Simulation summary

Formula & Space group & System & Theory & Remark & Result \\
\hline
amorphous multicomponent oxide with In, Ga and Zn cations in a mole ratio of 1:4:1 & - & In atom (bonded to 6 O; to 5 O without the defect; 2.86 Å from the defect) at interstitial H (charge -1; as a hydroxyl; nearest metals Ga at 2.6 Å, In at 2.7 Å, In at 2.8 Å, In at 2.9 Å and Zn at 2.9 Å) & HSE06 on r2SCAN geometries & such values missed their lab check, which had only other elements; a learned potential made the glass; metals trap two of the electrons, and in HSE06 such forms are almost never as stable as charge +1; includes a lasting rearrangement of the glass & ¹¹⁵In quadrupolar coupling constant C_Q -211 MHz \\
NiAl & Pm-3m & off-center N on Ni's site & r2SCAN & not checked against measurements & formation energy relative to the most stable N site in the extreme Ni-rich limit, where a native defect has zero formation energy 0.02 eV; formation energy relative to the most stable N site in the extreme Al-rich limit, where a native defect has zero formation energy 0.00 eV; relative formation energy of N (most stable site = 0) at chemical potentials midway between the two limits 0.00 eV \\
TiZn16 & #63 & - & optB88-vdW//rev-vdW-DF2 & not checked against measurements & temperature-dependent free energy of formation evaluated at 200 °C in the harmonic approximation -0.047 eV per atom; temperature-dependent free energy of formation evaluated at 300 °C in the harmonic approximation -0.045 eV per atom; temperature-dependent free energy of formation evaluated at 400 °C in the harmonic approximation -0.043 eV per atom \\
reaction MoH2Cp2(g) + Si2H6(g) → MoSi2(s) + CpH(g) + 5/2 C2H2(g) + 7/2 H2(g) & - & - & RPBE//rev-vdW-DF2 & this method missed its lab check, putting depositions too far uphill & ΔEel for the reaction 3.20 eV; free energy change of the reaction at 200 °C, 1 bar of each gas -0.36 eV; free energy change of the reaction at 300 °C, 1 bar of each gas -1.04 eV; free energy change of the reaction at 400 °C, 1 bar of each gas -1.72 eV \\